Simulation summary

Within r²SCAN-L, monoclinic RuFeP2 in P2_1/m (-0.5% biaxial strain in the (001) plane) is found to have a density of states within about 0.2 eV of the Fermi level of 0.339 states/eV per atom, a spin polarisation near the Fermi level of -24.40 % and a largest spin moment on one atom of 0.456 μB.
monoclinic C6H4BCl3N2Se in C2/m (at 3 GPa) was studied in HISS, where its calculated smallest direct gap equals 2.207 eV.
Within HSE12s, cubic MnIrCoPb in F-43m is found to have a lowest optical phonon at the zone centre (negative if imaginary) of 123.9 cm⁻¹.
Within HISS, cubic TiIrCu4 in F-43m (+2.4% biaxial strain in the (001) plane) is found to have a density of states within about 0.2 eV of the Fermi level of 0.622 states/eV per atom, an energy relative to the unstrained cell of 13.03 meV/atom and a mean in-plane stress, positive in tension of 6.730 GPa.
Within r²SCAN+D4, thiourea (thiocarbamide) in Pnma (at 6 GPa) is found to have a mean electron effective mass of 1.18 electron masses.
Within MS-B86bl, TbPtC2 in Amm2 is found to have a density of states within about 0.2 eV of the Fermi level of 0.850 states/eV per atom, a mean Fermi velocity of 1.254 10⁵ m/s, a spin polarisation near the Fermi level of -76.38 % and a largest spin moment on one atom of 5.683 μB.
Within r²SCAN, CuGeF6 in R-3 is found to have a density of 4.463 g/cm³, a mean distance to the nearest neighbour of 1.834 Å, a lattice constant a of 4.929 Å, a lattice constant c of 13.27 Å and a mean distance from the Ge site to its 6 nearest neighbours of 1.810 Å.
La4Ge2SSe in P2/m was studied in GGA-PBEsol, where its density of states within about 0.4 eV of the Fermi level equals 0.472 states/eV per atom.